Computed values

At the HSE06 on r2SCAN geometries (VASP) level, the Ti-on-Si substitutional defect at the (0001)-plane I3 (T2) SF in Si (No. 194) (0 charge state, referenced to the corresponding site in the bulk) (remark: not checked against measurements) shows a site energy (1.2 Å from the fault's middle, in hexagonal stacking) of 0.074 eV, a site energy (2.0 Å from the fault's middle, in cubic stacking) of 0.074 eV and a site energy (4.3 Å from the fault's middle, in cubic stacking) of 0.062 eV.

At the LC-ωPBE-D3(BJ)/SMD//B3LYP-D4 level, the aqueous oxidation of the Ge-Si bond of GeH(GeH3)(SiH3)-SiH3 (a cluster model of SiGe) by peracetic acid (3 further explicit waters, etchant at 1 mol/L, one-step oxidation) (remark: this method missed its lab check; the change with temperature is unreliable; ωB97M-V's barriers for Ge and SiGe are far above those from measured etch rates) shows a log10 of the Eyring rate per bond in s⁻¹ (80 °C, 1 mol/L of etchant) of -7.6.

At the ωB97M-V//ωB97X-D3(BJ) level, the gas-phase dissociative ionization e⁻ + BiCl → Bi⁺ + Cl + 2 e⁻ (remark: not checked against measurements; an atom's spin-orbit lowering may be too small) shows a thermochemical threshold energy at 0 K of 10.34 eV.

At the RPBE on r2SCAN geometries level, Cd solute atom at an Ru lattice site, coherent TB on (10$\bar{1}$2), in Ru (No. 194) (remark: not checked against measurements; the reference site may not be converged) shows a segregation energy (on the tighter site in the fault plane, negative if bound) of 0.151 eV and a segregation energy (on the lowest site near the fault, negative if bound) of -0.639 eV.

At the r2SCAN+rVV10 level, the reaction Ti-O + HF → Ti-F + H-O of one molecule with one Ti-O bond in glassy TiO$_2$ (single 1.78 Å bond picked for low TS energy, attacked Ti 5-fold coordinated by O, leaving O 2-fold coordinated by Ti, bond angle at that O 131°) (remark: not checked against measurements; a learned potential made the glass; other bonds change too; the search is unsure in glasses with a metal; the energy may include a settling of the glass) shows an energy of the molecule beside the bond before it reacts (relative to the free gas and the empty glass) of -0.35 eV.

According to PBEsol + Boltzmann transport, hcp Ru(0001) under a monolayer of hexagonal BN (lateral cell area of 101 Å²) (remark: the same calculation in r2SCAN missed its lab check) has a diffuseness 1 - p of electron scattering (share of drift momentum lost, 0 if specular) of 0.037 and an added resistivity times thickness per surface of a thick film of 0.27 μΩ cm nm.

At the r2SCAN meta-GGA level, a boron–phosphorus defect pair ($\mathrm{B_{Si}}$–$\mathrm{P_{Si}}$) in sinoite (Si$_2$N$_2$O) (defect charge of 0) (remark: such values missed their lab check) shows an initial-state O 1s binding-energy shift from the perfect crystal (one atom 0.6 Å from the defect's centre) of -1.27 eV, an initial-state N 1s binding-energy shift from the perfect crystal (mean over 2 atoms 2.4 Å from the defect's centre) of -0.17 eV, an initial-state N 1s binding-energy shift from the perfect crystal (one atom 2.6 Å from the defect's centre) of -0.06 eV, an initial-state N 1s binding-energy shift from the perfect crystal (one atom 2.8 Å from the defect's centre, the lower in value of 2 sorts there) of 0.56 eV, an initial-state N 1s binding-energy shift from the perfect crystal (one atom 2.8 Å from the defect's centre, the higher in value of 2 sorts there) of 0.64 eV and an initial-state Si 2p binding-energy shift from the perfect crystal (mean over 2 atoms 3.1 Å from the defect's centre) of -0.08 eV.

According to transition-state theory on r2SCAN+rVV10, the etch step (*CH2)(*O)2SiF + H(g) → (*O)2SiF• + *CH3 (H• breaking the Si-C back bond, from the C side; CH2 in place of one of the site's O neighbours) on α-cristobalite SiO$_2$(101) with 4.9 ≡Si-OH per nm² (one OH per surface Si bearing it) (1.63 nm² surface cell) (remark: this method missed its lab check on barriers; semilocal DFT tends to lower or remove radicals' barriers) has a log10 of the rate of crossing the barrier in s⁻¹ (from the gas at 1 Torr, per free site, 25 °C) of -15.5, a log10 of the rate of crossing the barrier in s⁻¹ (from the gas at 1 Torr, per free site, 250 °C) of -6.7 and a log10 of the rate of crossing the barrier in s⁻¹ (from the gas at 1 Torr, per free site, 600 °C) of -2.0.

At the r2SCAN+rVV10 level, the reaction SiCl3CH3(g) → SiCl2CH3* + Cl* (dissociative adsorption; SiCl2CH3 goes to the C atom and Cl to the Si atom) at an atom of a step's edge and the lower terrace's nearest (bare Si and bare C) on otherwise hydrogen-terminated 4H-SiC(000$\bar{1}$) surface with steps one bilayer high (2.62 nm² surface cell) shows a Bader charge of the reacting C atom at the transition state of -2.74 e and a Bader charge of the reacting Cl atom at the transition state of -0.79 e.

According to binary-encounter-Bethe (BEB) theory on Hartree-Fock orbitals with an ωB97M-V threshold, gaseous HfCl2(OEt) (name: dichloro(ethoxo)hafnium) (remark: not checked against measurements; Hartree-Fock's electronic state may differ from DFT's) has an electron-impact ionization rate coefficient (Maxwellian electrons, kT = 2 eV) of 5.8e-16 m³/s, an electron-impact ionization rate coefficient (Maxwellian electrons, kT = 3 eV) of 3.7e-15 m³/s, an electron-impact ionization rate coefficient (Maxwellian electrons, kT = 5 eV) of 2.3e-14 m³/s and an electron-impact ionization rate coefficient (Maxwellian electrons, kT = 10 eV) of 1.2e-13 m³/s.

At the r2SCAN meta-GGA level, Sb replacing N at the I$_2$ fault, (0001) plane, in InN (No. 186) (defect charge of 0) shows a Bader charge of Sb (on the site nearest the fault plane) of -0.72 e, a distance from Sb to its nearest atom (on the site nearest the fault plane) of 2.617 Å, a Bader charge of Sb (far from the fault) of -0.76 e, a distance from Sb to its nearest atom (far from the fault) of 2.619 Å and a relaxation volume (far from the fault) of 26.0 Å³.

According to r2SCAN meta-GGA, an O atom (bonded to 1 In and 3 Zn at 1.99 to 2.13 Å) in a-InGaZnO$_4$ (cooling rate 3 K/ps) (sample 7, generated by quenching, no defect introduced) (remark: such values missed their lab check; a learned potential made the glass) has a quadrupole coupling C_Q of ¹⁷O of 2.49 MHz and a field-gradient asymmetry η of 0.85.

According to DD-PBE0 on r2SCAN geometries, an extra Mg atom in amorphous AlN (mean over cells' lowest sites) (remark: not checked against measurements; a learned potential made the glass; a charge between them is left out, as it didn't stay on the guest) has a transition level above valence band (+2/0) of 2.62 eV.

According to B2GP-PLYP-D3(BJ)//ωB97X-D3(BJ), the gas-phase ion-pair formation e⁻ + SiMe(NCO) → Si(NCO)⁺ + CH3⁻ + e⁻ (remark: not checked against measurements) has a thermochemical threshold energy at 0 K of 9.96 eV.

According to r2SCAN+rVV10, La+Nb co-substituted Hf$_{0.5}$Zr$_{0.5}$O$_2$ with the tetragonal P42/nmc structure (cation-site fractions: 12.5% La, 12.5% Nb) (fully relaxed, single Hf$_{12}$Zr$_{12}$La$_4$Nb$_4$O$_{64}$ SQS) (remark: the tetragonal cell is distorted, and is tetragonal only on average) has a mean Born effective charge of La of 4.30 e, a mean Born effective charge of Hf of 5.36 e, a mean Born effective charge of Zr of 5.43 e, a mean Born effective charge of Nb of 5.97 e and a mean Born effective charge of O of -2.66 e.

According to r2SCAN+rVV10, non-polar orthorhombic (Pbcn) ZrO2 with Sc on 6.25% of the cation sites and Ta on 6.25% of the cation sites (stress-free, one quasi-random Zr28Sc2Ta2O64 cell) (remark: not checked against measurements) has an energy relative to the polar Pca21 phase of 89.6 meV per formula unit.

According to optB88-vdW//rev-vdW-DF2, an adlayer of C6H6 on Al-terminated Al3Ti(110) (1.87 nm² cell) (remark: not checked against measurements; a forced packing, past saturation) has a mean adsorption energy per adsorbate (negative if bound) (3.2 per nm²) of 0.14 eV.

At the r2SCAN-D4//ωB97X-D3(BJ) level, the gas-phase dissociative electron attachment e⁻ + SeH(OEt) → SeH⁻ + OEt (remark: not checked against measurements; a structure keeps a stray imaginary mode) shows a thermochemical threshold energy at 0 K of -0.16 eV.

At the rev-vdW-DF2 level, the reaction chd* → cyclo[CH2CHCHCHCHCH]* + H* on Si-terminated tetragonal WSi2(112) (chd: 1,3-cyclohexadiene) (remark: this method missed its lab check) shows an activation barrier from the adsorbed reactant of 1.41 eV and an energy of the transition state relative to the gas-phase reactant of -0.72 eV.

According to PBE0-D3(BJ)//ωB97X-D3(BJ), gas-phase Si$_2$HCl$_5$ fragmenting into SiCl$_3$SiHCl and atomic chlorine (parent molecule: pentachlorodisilane) (remark: not checked against measurements) has a bond dissociation energy at 0 K of 4.49 eV.

According to ωB97X-D3(BJ), the gas-phase protolysis MoO2Cl2 + HCOOH → MoO2(HCOO)Cl + HCl has a reaction entropy at 298 K and 1 bar of -25.0 J/(mol K) and a zero-point contribution to the reaction enthalpy of -11.0 kJ/mol.

At the r2SCAN meta-GGA level, polar orthorhombic (Pca21) HfO2 with Sc on 12.5% of the cation sites and F on 6.25% of the anion sites (stress-free, one quasi-random Hf28Sc4O60F4 cell) (remark: not checked against measurements) shows a lattice constant a of 5.243 Å, a lattice constant b of 5.029 Å and a lattice constant c of 5.072 Å.

At the PBE0-D3(BJ) level, gaseous TiF shows a dipole moment of 2.92 D, a HOMO energy of -5.05 eV, a theoretical HOMO-LUMO gap of 3.36 eV, a zero-point energy of 4.0 kJ/mol, a standard entropy at 298 K of 239 J/(mol K) and a harmonic wavenumber of the strongest infrared band of 667 cm-1.

According to r2SCAN with semicore states, an O atom (bonded to 2 Ga and 1 Zn at 1.80 to 2.02 Å) in amorphous Ga-Zn-O with Ga:Zn = 2:1 (sample 2, generated by quenching, no defect introduced) (remark: such values missed their lab check; a learned potential made the glass) has a quadrupole coupling C_Q of ¹⁷O of -4.85 MHz.